Calculated properties

Formula & Symmetry & Method & ħω_p [eV] & r.m.s. Fermi speed [×10⁵ m/s] & Interconnect figure of merit ρλ [×10⁻¹⁶ Ω m²] & Minimum plasma frequency [eV] & Largest principal value of ω_p [eV] & ρ_0λ along the best axis [×10⁻¹⁶ Ω m²] \\
\hline
Nb4AuGeC2 & P-6m2 & r2SCAN meta-GGA & 3.66 & 3.37 & 14.2 & 2.89 & 3.99 & 12.3 \\
Cu2Al5 & C2/c & r2SCAN meta-GGA & 5.54 & 8.71 & 15.0 & 4.62 & 6.55 & 11.3 \\